formula, symmetry, system, functional, remark, "rate of change of the formation energy with equibiaxial tensile strain in (001), charge +1, Fermi level at the top of the valence band [meV/%]", "formation energy strain slope, uniaxial tension ∥ [100], q = +1, EF − E_VBM = 0 [meV/%]"
HfO2, Pca21, "C on O's site next to Si on Hf's site, in its lowest form at each charge", HSE06 hybrid DFT, the supercell may bias an open shell's anisotropy; not checked against measurements, -129, -28